Simulation summary

At the one-shot HSE06 on r²SCAN+rVV10 orbitals and geometries level, a free-standing HfO2 slab (parent phase: tetragonal P42/nmc, orientation: (100), cation layers: 8) (indexed with a = 3.6 Å, b = 3.6 Å, c = 5.2 Å, coverage of 1 NH3 per 37 Å² on each surface) (remark: this method missed its lab check; it may have no barrier to the lower form; sensitive to the arrangement of H; only metastable; the k-mesh can miss a band edge) shows an ionisation energy (from the bulk band edge, mean of both faces) of 6.99 eV.